CaCu2Si2N [I4/mmm] was studied in DFT (r2SCAN), where its theoretical density equals 4.478 g/cc, its mean nearest-neighbour distance equals 2.080 Å, its lattice parameter a equals 3.799 Å, its unit-cell edge length c equals 12.20 Å and its mean bond length between the Cu site and its 4 nearest neighbours equals 2.320 Å. the Nb-Pt-Zn compound NbPtZn [Cmcm, #63] was studied in DFT-PBEsol, where its theoretical density equals 12.38 g/cc, its mean nearest-neighbour distance equals 2.619 Å, its lattice parameter a equals 4.230 Å, its cell parameter along the b axis equals 8.470 Å, its unit-cell edge length c equals 5.293 Å and its mean bond length between the Pt site and its 9 nearest neighbours equals 2.688 Å.